{"compound": "O vacancy with 2 N in place of 2 O beside it near the interface of Al2O3 on cation-terminated In0.5Ga0.5As(001)", "system": "d = 0.1 Å into In0.5Ga0.5As, measured from interface 1 (Al2O3 on the upper, cation-terminated (001) face of In0.5Ga0.5As)", "method": "HISS", "remark": "one site in one model; shallow levels aren't counted", "stable charge state at the VBM of In0.5Ga0.5As [e]": 0.00, "lowest-energy charge state with the Fermi level at the In0.5Ga0.5As CBM [e]": -1}